DFT results

## a-InGaZnO (In:Ga:Zn = 2:3:1), O atom (bonded to 1 In, 1 Ga and 1 Zn; to 2 In, 1 Ga and 1 Zn without the defect; 1.90 Å from the defect) at an O vacancy (charge +2; the missing O was bonded to 2 In, 1 Ga and 1 Zn; nearest metals In at 2.0 Å, Zn at 2.0 Å, In at 2.4 Å, Ga at 2.6 Å and Ga at 3.6 Å)
LAK on r2SCAN geometries results
remark: such values missed their lab check; a learned potential made the glass
¹⁷O quadrupolar coupling constant C_Q: 3.78 MHz

## a-InGaZnO (In:Ga:Zn = 3:2:1), O atom (bonded to 3 In and 1 Ga; 2.91 Å from the defect) at an O vacancy (charge 0; the missing O was bonded to 3 In and 1 Ga; nearest metals Ga at 1.6 Å, In at 2.0 Å, In at 2.6 Å, In at 2.6 Å and In at 3.6 Å)
HSE06 on r2SCAN geometries results
remark: such values missed their lab check; a learned potential made the glass
¹⁷O quadrupolar coupling constant C_Q: 1.58 MHz

## amorphous In-Ga-Zn oxide (In:Ga:Zn = 2:1:2), O atom (bonded to 3 In and 1 Zn at 2.07 to 2.20 Å), defect-free, quenched sample 5
r2SCAN results
remark: such values missed their lab check; a learned potential made the glass
¹⁷O quadrupolar coupling constant C_Q: -2.93 MHz
electric field gradient asymmetry parameter: 0.38

## indium gallium oxide (amorphous, 2 In per 1 Ga), O atom (bonded to 4 In; 3.65 Å from the defect) at an O vacancy (charge 0; the missing O was bonded to 3 In and 1 Ga; nearest metals In at 2.0 Å, In at 2.1 Å, In at 2.1 Å, Ga at 2.3 Å and Ga at 4.0 Å)
LAK on r2SCAN geometries results
remark: such values missed their lab check; a learned potential made the glass; it may ionize in a larger cell
¹⁷O quadrupolar coupling constant C_Q: -1.76 MHz

## a-InGaZnO (In:Ga:Zn = 1:2:1), O atom (bonded to 2 Ga and 1 Zn; 3.02 Å from the defect) at interstitial H (charge -1; as H on metal; nearest metals In at 1.7 Å, Ga at 1.8 Å, Ga at 2.5 Å, Zn at 3.1 Å and Ga at 3.4 Å)
LAK on r2SCAN geometries results
remark: such values missed their lab check; a learned potential made the glass; usually not the lowest form at this charge; includes a lasting rearrangement of the glass
¹⁷O quadrupolar coupling constant C_Q: 5.07 MHz

## a-InGaZnO (In:Ga:Zn = 1:4:1), O atom (bonded to 3 Ga; to 1 In and 2 Ga without the defect; 2.32 Å from the defect) at an O vacancy holding two H (charge 0; as two H on metals; the missing O was bonded to 1 In, 1 Ga and 2 Zn; nearest metals Zn at 1.9 Å, Zn at 2.0 Å, In at 2.2 Å, Ga at 2.3 Å and Ga at 3.6 Å)
HSE06 on r2SCAN geometries results
remark: such values missed their lab check; a learned potential made the glass; includes a lasting rearrangement of the glass
¹⁷O quadrupolar coupling constant C_Q: 4.13 MHz

## amorphous Ga-Zn oxide (Ga:Zn = 1:2), O atom (bonded to 1 Ga and 3 Zn; 2.73 Å from the defect) at interstitial H (charge +1; as a hydroxyl; nearest metals Zn at 2.3 Å, Zn at 2.4 Å, Ga at 2.5 Å, Zn at 2.8 Å and Zn at 3.0 Å)
LAK on r2SCAN geometries results
remark: such values missed their lab check; a learned potential made the glass
¹⁷O quadrupolar coupling constant C_Q: -3.01 MHz

## a-InGaZnO (In:Ga:Zn = 1:3:2), O atom (bonded to 3 Ga; 3.04 Å from the defect) at an O vacancy (charge 0; the missing O was bonded to 2 Ga and 1 Zn; nearest metals Ga at 1.5 Å, Ga at 1.5 Å, Zn at 2.0 Å, Ga at 2.9 Å and Zn at 3.5 Å)
HSE06 on r2SCAN geometries results
remark: such values missed their lab check; a learned potential made the glass
¹⁷O quadrupolar coupling constant C_Q: 6.13 MHz